Simulation summary

Q: What does HSE06 hybrid DFT give for the (010) surface of Ga3BNAs3 [Cm] (3.7 Å film)?
A: The calculated band gap is 2.55 eV.